First-principles data

* gas-phase dissociation SiMe2(SiMe3) → SiMe2 + SiMe3: r2SCAN-D4//ωB97X-D3(BJ) (remark: not checked against measurements) bond dissociation energy at 0 K 2.51 eV
* bare, unpassivated (10-10) AlN, C atom (bonded to 3 H and Al) of intact adsorbed AlMe2Cl, coverage 1.08 per nm²: r2SCAN ΔSCF on r2SCAN+rVV10 geometries (remark: not checked against measurements; at best metastable, as a reacted form is lower) core-level C 1s binding-energy shift (relative to C bonded to 3 H and Al in gaseous AlMe2Cl) -1.18 eV, initial-state part of the C 1s shift (relative to C bonded to 3 H and Al in gaseous AlMe2Cl) 0.05 eV, final-state (screening) part of the C 1s shift (relative to C bonded to 3 H and Al in gaseous AlMe2Cl) -1.23 eV
* WO(OH)Cl2* → WO2Cl2* + H* on the Si-terminated tetragonal WSi2(112) surface: RPBE//rev-vdW-DF2 (remark: this method puts whole depositions too far uphill; the surface itself rearranges) reaction energy (each species adsorbed separately) -1.10 eV
* the reaction acac* → CH3C(CH)O* + CH3CO* on Mo(110), acac: acetylacetonate: harmonic transition-state theory on r2SCAN+rVV10//rev-vdW-DF2 (remark: the same calculation in rev-vdW-DF2 missed its lab check on barriers) log10 of the forward rate constant in s⁻¹ (200 °C) 8.5, log10 of the forward rate constant in s⁻¹ (300 °C) 9.3, log10 of the forward rate constant in s⁻¹ (400 °C) 9.8, log10 of the backward rate constant in s⁻¹ (300 °C, per site at unit coverages) 3.5
* orthorhombic In2RhBa (No. 63), r2SCAN structure, axes a < c < b: PBEsol + Boltzmann transport with a constant mean free path (remark: the same calculation in r2SCAN missed its lab check) ordinary weak-field Hall coefficient at 295 K (negative if electron-like) (field along a) -4.44 ×10⁻¹⁰ m³/C, ordinary weak-field Hall coefficient at 295 K (negative if electron-like) (field along b) 2.30 ×10⁻¹⁰ m³/C, ordinary weak-field Hall coefficient at 295 K (negative if electron-like) (field along c) 2.48 ×10⁻¹⁰ m³/C, ordinary weak-field Hall coefficient at 295 K (negative if electron-like) (averaged over directions) 0.115 ×10⁻¹⁰ m³/C
* gas-phase dissociative ionization e⁻ + GeH2(thf) → GeH2⁺ (as loosely held pieces) + THF + 2 e⁻, thf: tetrahydrofuran: B2GP-PLYP-D3(BJ)//ωB97X-D3(BJ) (remark: not checked against measurements) thermochemical threshold energy at 0 K 9.56 eV
* wurtzite GaN (No. 186), substitutional Pb on the Ga site, in its lowest form at each charge: DFT-r2SCAN (remark: not checked against measurements) relaxation volume (charge -1, Fermi level at the valence band top) 18.9 Å³, relaxation volume (charge -1, Fermi level at the conduction band bottom) 13.2 Å³, slope of the formation energy with tensile biaxial strain in the (001) plane (charge -1, Fermi level at the valence band top) -292 meV/%, slope of the formation energy with tensile strain under uniaxial stress along [100] (charge -1, Fermi level at the valence band top) -98 meV/%
* amorphous SiO2 with 4.1 OH per nm², reaction [C2F3O2]* + Ru(EtCp)2 → EtCp* + [C2F3O2]Ru(EtCp) (Ru(EtCp)2 = bis(ethylcyclopentadienyl)ruthenium) at a full inhibitor layer of CF3COOH (bound by CF3COOH + OH* → C2O2F3* + H2O; 3.4 per nm²), less one molecule per cell,, 1.45 nm² cell: optB88-vdW//r2SCAN+rVV10 (remark: not checked against measurements; one patch of a glass that a learned potential made; the separated products may be too high; the slab has a lower form) reaction energy (from the separated reactants to the separated products) 2.47 eV
* the aqueous equilibrium [MnF(H2O)5]⁺ + F⁻ ⇌ [MnF2(H2O)4] + H2O: LC-ωPBE-D3(BJ)/SMD//B3LYP-D4 with no outer waters (remark: the same calculation in ωB97M-V/SMD missed its lab check; the method's mean absolute error on like measurements is 8.8 log units) log10 of the binding constant at 25 °C 9.9
* interstitial O in amorphous In-Zn oxide (In:Zn = 1:3), at a site where it rests at charge 0 as a peroxide ion, with O bonded to Zn at 2.12 Å, In at 2.16 Å, and O bonded to Zn at 1.99 Å, Zn at 2.04 Å, Zn at 2.13 Å: HISS (remark: a learned potential made the glass; not checked against measurements, and a related check on crystals missed; a single hole may be bound too weakly; one site in one model) effective correlation energy U -0.66 eV
* gaseous IrMeCl, name: chloro(methyl)iridium: r2SCAN-D4//ωB97X-D3(BJ) (remark: not checked against measurements; a ground state's spin is unsure) adiabatic ionization energy 8.42 eV, vertical electron affinity 1.67 eV, anion vertical detachment energy (the anion is rearranged) 2.63 eV
* monoclinic HfO2 (No. 14), substitutional C on the Hf site: DD-RSH-CAM (remark: this charge state isn't settled) distance from the C atom to its nearest neighbour, O (charge 0) 1.26 Å, displacement of the C atom from the lattice site (charge 0) 1.31 Å, distance from the C atom to its nearest neighbour, O (charge -2) 1.28 Å, displacement of the C atom from the lattice site (charge -2) 1.76 Å, distance from the C atom to its nearest neighbour, O (charge -4) 1.44 Å, displacement of the C atom from the lattice site (charge -4) 2.28 Å
* clean copper (111) surface, pentakis(dimethylamido)tantalum adsorbed on a full inhibitor layer of butanethiol (bound by BuSH → C4H9S* + ½ H2; 6.1 per nm²), 1.48 nm² cell: rev-vdW-DF2//r2SCAN+rVV10 (remark: not checked against measurements) molecular adsorption energy (negative if bound) -0.47 eV
* Al + Kr system (two neutral atoms in free space), lowest electronic state found, head-on collision, by centre-of-mass energy: scalar-relativistic PBE0 (remark: not checked against measurements) distance of closest approach (at 1 eV) 2.325 Å, distance of closest approach (at 3 eV) 1.987 Å, distance of closest approach (at 10 eV) 1.635 Å, distance of closest approach (at 30 eV) 1.332 Å, distance of closest approach (at 100 eV) 0.994 Å, distance of closest approach (at 300 eV) 0.722 Å
* substitutional Ge impurity at a lattice site 1.9 Å beneath the (100) surface of Pd: RPBE on rescaled rev-vdW-DF2 geometries (remark: the same calculation in rev-vdW-DF2 missed its lab check on pure metals) substitution energy (Ge taken from solid Ge, Pd returned to solid Pd) -1.69 eV, segregation energy (from the like site 3.9 Å deep, negative if this site is favored) -0.05 eV
* gaseous TiHF, name: fluorohydridotitanium: ωB97M-V without VV10//ωB97X-D3(BJ) (remark: not checked against measurements) mean static electronic polarizability 8.53 Å³
* gas-phase reaction BMe2(acac) → BMe2 + acac, acac: acetylacetonato: ωB97M-V//PBE0-D3(BJ) (remark: not checked against measurements) bond dissociation enthalpy at 298 K 553.5 kJ/mol, Gibbs energy of reaction at 298 K and 1 bar 485 kJ/mol, Gibbs energy of reaction at 500 K and 1 bar 439 kJ/mol, Gibbs energy of reaction at 700 K and 1 bar 393 kJ/mol
* aqueous half-reaction [CrCl(H2O)5]²⁺ + e⁻ ⇌ [CrCl(H2O)4]⁺ + H2O: r2SCAN-D4/SMD//B3LYP-D4 with 12 explicit outer waters (remark: the method's mean absolute error on like measurements is 0.30 V) standard reduction potential vs SHE -0.72 V
* substitutional F on the O site in amorphous Ga-Zn-O (Ga:Zn = 1:2), at an O site originally bonded to Ga at 1.89 Å, Zn at 1.96 Å, Zn at 2.01 Å, Zn at 2.02 Å: HSE06 (relaxed in HSE06) (remark: a learned potential made the glass; not checked against measurements; one site in one model) reaction energy of filling the O vacancy (negative if favourable) (from ½F2, charge 0 when empty and +1 when filled, Fermi level at the conduction band minimum) -4.25 eV, reaction energy of filling the O vacancy (negative if favourable) (from ½F2, charge +2 when empty and +1 when filled, Fermi level at the conduction band minimum) -4.81 eV
* otherwise clean Ge(001)-2×1, reaction SiH2* → SiH* + H* (decomposition of an adsorbed fragment; the group's H moves to a surface Ge atom that is two bonds from its site) bridging the two atoms of one dimer (Ge and Sn), 2.56 nm² cell: RPBE//r2SCAN+rVV10 (remark: r2SCAN+rVV10 missed its lab check on barriers; the surface rearranged as it relaxed) activation barrier (from the start of the path) 1.12 eV, reverse barrier 0.61 eV, overall barrier (largest rise from any state to a later one) 1.14 eV
* single Na atom on suspended single-layer 1H-NbS2 with one V_S in the top face: r2SCAN+rVV10 on rev-vdW-DF2 geometries (remark: this method missed its lab check; noisy, as this method makes the sheet falsely magnetic; a site away from the opening is lower) binding energy (at its deepest site, against the free atom, positive if bound) 3.04 eV, energy relative to an adatom on the pristine sheet (at its deepest site) 0.19 eV
* gaseous CdMe, name: methylcadmium: ωB97M-V without VV10//ωB97X-D3(BJ) dipole moment 0.07 D
* Ga-Zn-O in the amorphous phase (Ga:Zn at. ratio 1:5), Zn atom (neighbours O at 1.85, 1.96, 2.09 and 2.13 Å; nearest metal Zn at 2.80 Å; 5.38 Å from the defect) at an O vacancy (charge +1; the missing O was bonded to 4 Zn; nearest metals Zn at 1.8 Å, Zn at 1.9 Å, Zn at 2.0 Å, Zn at 2.4 Å and Zn at 3.1 Å): DFT-r2SCAN (remark: a learned potential made the glass; this form is never the stable one in HSE06) net s spin on the atom (in its PAW sphere) 0.003 electrons, net p spin on the atom (in its PAW sphere) 0.002 electrons, net d spin on the atom (in its PAW sphere) 0.002 electrons
* a-In–Ga–Zn–O with cation ratio In:Ga:Zn = 4:2:3, Zn atom (bonded to 4 O; 3.70 Å from the defect) at interstitial H (charge -1; as a hydroxyl; nearest metals Zn at 2.3 Å, Zn at 2.3 Å, Zn at 2.5 Å, In at 2.7 Å and In at 3.1 Å): HSE06 on r2SCAN geometries (remark: such values missed their lab check; a learned potential made the glass; it may ionize in a larger cell; metals trap two of the electrons, and in HSE06 such forms are almost never as stable as charge +1) quadrupole coupling C_Q of ⁶⁷Zn -17.7 MHz
* adsorbate-free Ir(111), Cl atom (in ClSi; bonded to Si) of reacted SiCl2 (split into ClSi (on Ir) and Cl (on Ir)), coverage 0.98 per nm²: RPBE ΔSCF on r2SCAN+rVV10 geometries (remark: its lab check passed, but had no case like this; other products may be lower) core-level Cl 2p3/2 binding energy (from the Fermi level, calibrated to one measured line) 199.14 eV
* ε-SnCu3 (No. 59), with the a axis shorter than b: r2SCAN + Boltzmann transport (remark: this method missed its lab check) phonon-limited resistivity at 673 K (along a) 12.6 μΩ cm, phonon-limited resistivity at 673 K (along b) 14.4 μΩ cm, phonon-limited resistivity at 673 K (along c) 16.0 μΩ cm, phonon-limited resistivity at 673 K (averaged over directions) 14.2 μΩ cm
* a-Y2O3/a-SiO2 interface system, interface 2: DFT-r2SCAN (remark: one small model of the interface; the same calculation in HSE06 missed its lab check) valence band offset (VBM of amorphous Y2O3 less that of amorphous SiO2) 1.75 eV, conduction band offset (CBM of amorphous SiO2 less that of amorphous Y2O3) 0.42 eV
* InGaZnO4 (amorphous, low density, 5.24 g/cm³), In atom (neighbours O at 2.08, 2.12, 2.16, 2.16 and 2.22 Å; nearest metal Ga at 2.89 Å; 4.59 Å from the defect) at an O vacancy (charge +1; the missing O was bonded to 1 In and 2 Zn; nearest metals Zn at 2.0 Å, In at 2.2 Å, Zn at 2.9 Å, Ga at 3.1 Å and Ga at 3.3 Å): HSE06 on r2SCAN geometries (remark: not checked against measurements; a learned potential made the glass; it may ionize in a larger cell; this method's Ga and In couplings were 30 to 70% too small in two measured radicals; the isotropic part lacks core polarization; this form is never the stable one in HSE06) isotropic ¹¹⁵In hyperfine coupling 566 MHz, principal ¹¹⁵In hyperfine value (smallest in size) 562 MHz, principal ¹¹⁵In hyperfine value (middle in size) 562 MHz, principal ¹¹⁵In hyperfine value (largest in size) 576 MHz
* gas-phase ion-pair formation e⁻ + Si(SiMe3)Cl2 → Si(SiMe3)Cl⁺ + Cl⁻ + e⁻: r2SCAN-D4//ωB97X-D3(BJ) (remark: not checked against measurements) thermochemical threshold energy at 0 K 7.61 eV
* amorphous In-Ga-Zn oxide (In:Ga:Zn = 4:1:1), O atom (neighbours Ga at 1.88 Å (which has 4 O), In at 2.22 Å (6 O), Zn at 2.28 Å (5 O), In at 2.35 Å (6 O)), defect-free, quenched sample 3: r2SCAN ΔSCF (remark: not checked against measurements; a learned potential made the glass) core-level O 1s binding-energy shift (relative to its element's mean in the defect-free film) 0.03 eV
* cubic C (No. 227), substitutional Ti atom, charge -1, spin 1/2, about D2d symmetry, nucleus: C with 4 C at 1.54 to 1.56 Å, 2.96 Å from the atom with the most spin, mean of 4 alike: DFT-HSE06 isotropic ¹³C hyperfine coupling a -1.47 MHz, axial ¹³C hyperfine coupling b (A∥ = a + 2b) 0.60 MHz, net spin on the atom (in its Voronoi cell) 0.000 electrons, net p spin on the atom (in its PAW sphere) -0.001 electrons
* second transition state in the aqueous cleavage of the B-O bond of [B(OH)3-OSiH3]⁻ (a cluster model of borosilicate glass) by water (helped by H3PO4), 3 further explicit waters, etchant at 1 mol/L, dissociative path; at this point: B-O forms: ωB97M-V/SMD//B3LYP-D4 intrinsic atomic orbital charge on the central B 0.93 e, intrinsic atomic orbital charge on the leaving O -0.91 e, B-O Wiberg bond order (forming bond) 0.28